DFT results

IrO₂ (space group P4₂/mnm), P trapped at a vacancy of Ir, P in 6-fold O coordination by r2SCAN -> minimum P-O distance 1.77 Å, P offset from the closest perfect-lattice Ir position (a vacancy) 0.00 Å